Computed values

With TASK on r2SCAN+rVV10 geometries, we obtain for a wurtzite Al0.67Sc0.33N(0001) thin-film capacitor with its top and bottom Al(111) electrodes shorted together (8 cation planes thick, ordered alloy with zigzag chains of the rarer cation, fcc Al strained to fit the film, abrupt single-domain model, with 1/3 N added for each outermost cation at its top interface, polarized toward the top interface) (remark: not checked against measurements; an electrode reconstructed) an out-of-plane electric field in the film (negative if it opposes the polarization) of 0.1 MV/cm.
Calculations on an MIM capacitor of t-phase (P42/nmc) ZrO2 (100) with its Si-terminated CoSi2(001) top and bottom electrodes shorted (8 cation planes thick, clamped to the polar phase's lattice, pseudocubic indices, fourfold axis in the plane along the polar phase's long axis, fluorite-type CoSi2 strained to fit the film, abrupt single-domain model) with TASK on r2SCAN+rVV10 geometries (remark: not checked against measurements; the film's middle turned polar) yield an out-of-plane electric field in the film (magnitude) of 0.1 MV/cm.
With TASK on r2SCAN+rVV10 geometries, we obtain for a shorted capacitor of polar (Pca21) Hf0.5Zr0.5O2 (001) between W(110) electrodes (8 cation planes thick, ordered alloy, bcc W strained to fit the film, abrupt single-domain model, polarization counted from cubic fluorite, with Al in place of all the outermost cations and 1/2 O removed for each outermost cation at its top interface, polarized toward the top interface) (remark: not checked against measurements) an out-of-plane electric field in the film (negative if it opposes the polarization) of -1.1 MV/cm.
Calculations on (0001)-oriented wurtzite GaN between short-circuited oxygen-terminated RuO2(101) electrodes (8 cation planes thick, rutile RuO2 strained to fit the film, single domain) with PBEsol on r2SCAN+rVV10 geometries (remark: not checked against measurements; the electrode is strained by up to 5.2%; an electrode reconstructed; an interface reacted) yield an out-of-plane electric field in the film (negative if it opposes the polarization) of -3.9 MV/cm.